Simulation summary

Q: What does LAK on r2SCAN geometries give for an In atom (bonded to 5 O; 2.80 Å from the defect) at interstitial H (charge -1; as a hydroxyl; nearest metals Zn at 2.6 Å, In at 2.8 Å, Ga at 2.9 Å, Ga at 2.9 Å and In at 3.1 Å) in low-density a-InGaZnO4 model with ρ = 5.53 g·cm⁻³ (remark: such values missed their lab check, which had only other elements; a learned potential made the glass; it may ionize in a larger cell; metals trap two of the electrons, and in HSE06 such forms are almost never as stable as charge +1)?
A: The quadrupole coupling C_Q of ¹¹⁵In is 217 MHz.

Q: What does HSE06 on r2SCAN geometries give for an In atom (bonded to 6 O at 2.07 to 2.43 Å) in amorphous mixed oxide of indium, gallium and zinc in the atomic proportions 4:1:1 (no defects, quench #1) (remark: such values missed their lab check, which had only other elements; a learned potential made the glass)?
A: The quadrupole coupling C_Q of ¹¹⁵In is 272 MHz.

Task: estimate the r2SCAN with semicore states result for an In atom (bonded to 6 O at 2.14 to 2.27 Å) in amorphous In-Ga-Zn oxide (In:Ga:Zn = 2:1:2) (defect-free, quenched sample 4) (remark: such values missed their lab check, which had only other elements; a learned potential made the glass).
Answer: quadrupole coupling C_Q of ¹¹⁵In 129 MHz

Q: What does r²SCAN give for an In atom (bonded to 6 O; 2.62 Å from the defect) at interstitial H (charge +1; as a hydroxyl; nearest metals In at 2.6 Å, In at 2.6 Å, In at 2.9 Å, In at 3.2 Å and Ga at 3.4 Å) in amorphous In-Ga-O with In:Ga = 2:1 (remark: such values missed their lab check, which had only other elements; a learned potential made the glass)?
A: The quadrupole coupling C_Q of ¹¹⁵In is -129 MHz and the field-gradient asymmetry η is 0.75.

Q: What does LAK on r2SCAN geometries give for an In atom (bonded to 5 O; 2.68 Å from the defect) at an O vacancy (charge +2; the missing O was bonded to 2 In, 1 Ga and 1 Zn; nearest metals Zn at 1.8 Å, Ga at 2.5 Å, In at 2.6 Å, In at 2.7 Å and Zn at 3.5 Å) in amorphous In-Ga-Zn oxide (In:Ga:Zn = 4:2:3) (remark: such values missed their lab check, which had only other elements; a learned potential made the glass; the structure isn't a minimum in HSE06)?
A: The quadrupole coupling C_Q of ¹¹⁵In is 333 MHz.

Task: estimate the r²SCAN result for an In atom (bonded to 5 O at 2.02 to 2.34 Å) in amorphous In-Ga-O with In:Ga = 3:1 (no defects, quench #1) (remark: such values missed their lab check, which had only other elements; a learned potential made the glass).
Answer: quadrupole coupling C_Q of ¹¹⁵In -171 MHz and field-gradient asymmetry η 0.60

Task: estimate the LAK on r2SCAN geometries result for an In atom (bonded to 5 O; to 6 O without the defect; 3.77 Å from the defect) at interstitial H (charge +1; as a hydroxyl; nearest metals Zn at 2.4 Å, In at 2.5 Å, Ga at 2.6 Å, Ga at 2.9 Å and In at 2.9 Å) in amorphous mixed oxide of indium, gallium and zinc in the atomic proportions 3:1:2 (remark: such values missed their lab check, which had only other elements; a learned potential made the glass; includes a lasting rearrangement of the glass).
Answer: quadrupole coupling C_Q of ¹¹⁵In -219 MHz

Q: What does LAK on r2SCAN geometries give for an In atom (bonded to 5 O; 3.32 Å from the defect) at interstitial H (charge +1; as a hydroxyl; nearest metals Zn at 2.3 Å, In at 2.5 Å, Zn at 2.6 Å, In at 2.6 Å and In at 2.8 Å) in amorphous mixed oxide of indium, gallium and zinc in the atomic proportions 2:2:1 (remark: such values missed their lab check, which had only other elements; a learned potential made the glass)?
A: The quadrupole coupling C_Q of ¹¹⁵In is -173 MHz.

Task: estimate the r²SCAN result for an In atom (bonded to 6 O at 2.04 to 2.38 Å) in amorphous In-Ga-O with In:Ga = 1:1 (no defects, quench #3) (remark: such values missed their lab check, which had only other elements; a learned potential made the glass).
Answer: quadrupole coupling C_Q of ¹¹⁵In 260 MHz and field-gradient asymmetry η 0.82

Q: What does r2SCAN with semicore states give for an In atom (bonded to 6 O at 2.14 to 2.33 Å) in amorphous In-Zn-O with In:Zn = 2:1 (no defects, quench #1) (remark: such values missed their lab check, which had only other elements; a learned potential made the glass)?
A: The quadrupole coupling C_Q of ¹¹⁵In is -128 MHz.

Task: estimate the HSE06 on r2SCAN geometries result for an In atom (bonded to 5 O at 2.05 to 2.23 Å) (the lower in coupling of 2 such) in amorphous In-Zn-O with In:Zn = 5:1 (no defects, quench #2) (remark: such values missed their lab check, which had only other elements; a learned potential made the glass).
Answer: quadrupole coupling C_Q of ¹¹⁵In 187 MHz

Task: estimate the r²SCAN result for an In atom (bonded to 6 O; to 5 O without the defect; 3.09 Å from the defect) at interstitial H (charge -1; as a hydroxyl; nearest metals Ga at 2.4 Å, In at 2.4 Å, Zn at 2.6 Å, In at 2.8 Å and In at 3.1 Å) in amorphous mixed oxide of indium, gallium and zinc in the atomic proportions 10:1:1 (remark: such values missed their lab check, which had only other elements; a learned potential made the glass; metals trap two of the electrons, and in HSE06 such forms are almost never as stable as charge +1; includes a lasting rearrangement of the glass).
Answer: quadrupole coupling C_Q of ¹¹⁵In -174 MHz and field-gradient asymmetry η 0.58

Task: estimate the HSE06 on r2SCAN geometries result for an In atom (bonded to 5 O at 2.06 to 2.30 Å) in amorphous mixed oxide of indium, gallium and zinc in the atomic proportions 1:1:2 (no defects, quench #6) (remark: such values missed their lab check, which had only other elements; a learned potential made the glass).
Answer: quadrupole coupling C_Q of ¹¹⁵In -147 MHz

Task: estimate the HSE06 on r2SCAN geometries result for an In atom (bonded to 6 O; 3.75 Å from the defect) at interstitial H (charge +1; as a hydroxyl; nearest metals In at 2.3 Å, Zn at 2.5 Å, In at 2.6 Å, In at 2.6 Å and In at 2.9 Å) in amorphous In-Zn-O with In:Zn = 1:1 (remark: such values missed their lab check, which had only other elements; a learned potential made the glass).
Answer: quadrupole coupling C_Q of ¹¹⁵In 134 MHz

Task: estimate the r²SCAN result for an In atom (bonded to 5 O; 3.36 Å from the defect) at interstitial H (charge +1; as a hydroxyl; nearest metals Zn at 2.3 Å, In at 2.6 Å, In at 2.7 Å, In at 2.9 Å and In at 2.9 Å) in amorphous mixed oxide of indium, gallium and zinc in the atomic proportions 2:1:1 (remark: such values missed their lab check, which had only other elements; a learned potential made the glass; the sign means little, as η is near 1).
Answer: quadrupole coupling C_Q of ¹¹⁵In -152 MHz and field-gradient asymmetry η 0.96

Q: What does r2SCAN with semicore states give for an In atom (bonded to 6 O at 2.06 to 2.38 Å) in amorphous mixed oxide of indium, gallium and zinc in the atomic proportions 2:1:3 (no defects, quench #2) (remark: such values missed their lab check, which had only other elements; a learned potential made the glass; the sign means little, as η is near 1)?
A: The quadrupole coupling C_Q of ¹¹⁵In is -310 MHz.

Task: estimate the HSE06 on r2SCAN geometries result for an In atom (with a share of the trapped electrons; neighbours O at 2.22, 2.24, 2.26, 2.27, 2.30 and 2.58 Å; nearest metal In at 2.89 Å; 4.71 Å from the defect) at interstitial H (charge -1; as a hydroxyl; nearest metals Zn at 2.3 Å, In at 2.5 Å, Ga at 2.6 Å, In at 2.8 Å and In at 3.4 Å) in amorphous mixed oxide of indium, gallium and zinc in the atomic proportions 3:2:1 (remark: such values missed their lab check, which had only other elements; a learned potential made the glass; it may ionize in a larger cell; metals trap two of the electrons, and in HSE06 such forms are almost never as stable as charge +1).
Answer: quadrupole coupling C_Q of ¹¹⁵In 189 MHz and field-gradient asymmetry η 0.86

Q: What does LAK on r2SCAN geometries give for an In atom (bonded to 6 O; 2.58 Å from the defect) at interstitial H (charge -1; as a hydroxyl; nearest metals In at 2.4 Å, In at 2.6 Å, In at 2.6 Å, Ga at 2.7 Å and In at 3.0 Å) in amorphous mixed oxide of indium, gallium and zinc in the atomic proportions 5:1:3 (remark: such values missed their lab check, which had only other elements; a learned potential made the glass; the structure isn't a minimum in HSE06; it may ionize in a larger cell; metals trap two of the electrons, and in HSE06 such forms are almost never as stable as charge +1)?
A: The quadrupole coupling C_Q of ¹¹⁵In is -207 MHz.

Q: What does HSE06 on r2SCAN geometries give for an In atom (with a share of the trapped electrons; neighbours O at 2.17, 2.22 and 2.27 Å; nearest metal Zn at 2.80 Å; 4.38 Å from the defect) at interstitial H (charge -1; as a hydroxyl; nearest metals Zn at 2.4 Å, Zn at 2.4 Å, Zn at 2.6 Å, Zn at 2.8 Å and Zn at 2.9 Å) in amorphous In-Zn-O with In:Zn = 1:5 (remark: such values missed their lab check, which had only other elements; a learned potential made the glass; it may ionize in a larger cell; metals trap two of the electrons, and in HSE06 such forms are almost never as stable as charge +1; includes a lasting rearrangement of the glass)?
A: The quadrupole coupling C_Q of ¹¹⁵In is -348 MHz and the field-gradient asymmetry η is 0.38.

Q: What does LAK on r2SCAN geometries give for an In atom (bonded to 6 O; 3.75 Å from the defect) at interstitial H (charge -1; as a hydroxyl; nearest metals Zn at 2.3 Å, Zn at 2.4 Å, Ga at 2.5 Å, In at 2.7 Å and In at 3.0 Å) in amorphous mixed oxide of indium, gallium and zinc in the atomic proportions 1:2:1 (remark: such values missed their lab check, which had only other elements; a learned potential made the glass; metals trap two of the electrons, and in HSE06 such forms are almost never as stable as charge +1; the sign means little, as η is near 1)?
A: The quadrupole coupling C_Q of ¹¹⁵In is 249 MHz.

Task: estimate the LAK on r2SCAN geometries result for an In atom (bonded to 5 O at 2.06 to 2.35 Å) in amorphous mixed oxide of indium, gallium and zinc in the atomic proportions 3:1:1 (no defects, quench #4) (remark: such values missed their lab check, which had only other elements; a learned potential made the glass).
Answer: quadrupole coupling C_Q of ¹¹⁵In -283 MHz

Task: estimate the HSE06 on r2SCAN geometries result for an In atom (bonded to 5 O at 2.08 to 2.63 Å) in amorphous mixed oxide of indium, gallium and zinc in the atomic proportions 1:3:6 (no defects, quench #2) (remark: such values missed their lab check, which had only other elements; a learned potential made the glass).
Answer: quadrupole coupling C_Q of ¹¹⁵In 257 MHz

Q: What does r²SCAN give for an In atom (bonded to 5 O; 3.93 Å from the defect) at interstitial H (charge -1; as a hydroxyl; nearest metals Ga at 2.4 Å, Ga at 2.5 Å, In at 2.6 Å, Ga at 2.7 Å and In at 2.9 Å) in amorphous mixed oxide of indium, gallium and zinc in the atomic proportions 1:4:1 (remark: such values missed their lab check, which had only other elements; a learned potential made the glass; metals trap two of the electrons, and in HSE06 such forms are almost never as stable as charge +1; includes a lasting rearrangement of the glass)?
A: The quadrupole coupling C_Q of ¹¹⁵In is 217 MHz and the field-gradient asymmetry η is 0.34.